With HSE06, we obtain for F<sub>i</sub>-Zn<sub>Si</sub> in diamond cubic Si (Fd-3m) (charge +1, spin 1, about Cs symmetry, nucleus: Si with 4 Si at 2.36 to 2.37 Å, 3.69 Å from the atom with the most spin, mean of 6 alike) (remark: the ground state is unsure; not fully relaxed; sensitive to the k-mesh; the isotropic part lacks core polarization) a ²⁹Si principal hyperfine coupling constant (smallest in magnitude) of -2.11 MHz, a ²⁹Si hyperfine parameter A<sub>2</sub> (principal values ordered by magnitude) of -2.24 MHz and a ²⁹Si HF tensor principal value A<sub>ii</sub> (largest in magnitude) of -8.18 MHz.